First-principles data

formula & case & theory & Bader atomic charge of the reacting nitrogen atom in the transition-state structure [e] & Bader atomic charge of the reacting silicon atom in the transition-state structure [e] & Bader atomic charge of the reacting oxygen atom in the transition-state structure [e] & Bader atomic charge of the reacting hydrogen atom in the transition-state structure [e] \\
\hline
(0001) surface of β-Si3N4 with 6.0 NH2 nm⁻² and 6.0 NH nm⁻² & etch step (*N)2(*NH)SiF + H2O(g) → (*N)(*NH)SiF(OH) + *NH (H2O breaking the Si-N back bond (to *N)), 1.50 nm^2 surface supercell & r²SCAN+rVV10 & -2.23 & 3.26 & -1.34 & 0.51 \\